{"compound": "orthorhombic Cu₂CdSiTe₂S₂", "space_group": "Fmm2", "system": "holes", "method": "HSE06+SOC", "Seebeck coefficient at 300 K and a carrier concentration of 1e+18 cm⁻³ [μV K⁻¹]": 504, "Seebeck coefficient at 300 K and a carrier concentration of 1e+19 cm⁻³ [μV K⁻¹]": 313, "Seebeck coefficient at 300 K and a carrier concentration of 1e+20 cm⁻³ [μV K⁻¹]": 162, "Seebeck coefficient at 300 K and a carrier concentration of 1e+21 cm⁻³ [μV K⁻¹]": 67}
{"compound": "Gd2S3-type yttrium oxide", "system": "holes", "method": "r2SCAN+SOC", "Seebeck coefficient at 300 K and a carrier concentration of 1e+18 cm⁻³ [μV K⁻¹]": 746, "Seebeck coefficient at 300 K and a carrier concentration of 1e+19 cm⁻³ [μV K⁻¹]": 548, "Seebeck coefficient at 300 K and a carrier concentration of 1e+20 cm⁻³ [μV K⁻¹]": 353, "Seebeck coefficient at 300 K and a carrier concentration of 1e+21 cm⁻³ [μV K⁻¹]": 171}